Q: What does DD-PBE0 on HSE06 geometries give for a Sb_N center in wurtzite aluminum nitride (P63mc, #186) (charge +3, spin 3/2, about C3v symmetry, nucleus: Al with 3 N at 1.82 to 1.83 Å and 1 Sb at 2.55 Å, 2.55 Å from the atom with the most spin, mean of 3 alike) (remark: the ground state is unsure; the isotropic part lacks core polarization)?
A: The isotropic ²⁷Al HFCC is -5.80 MHz and the ²⁷Al dipolar hyperfine coupling b (A∥ = a_iso + 2b) is 4.18 MHz.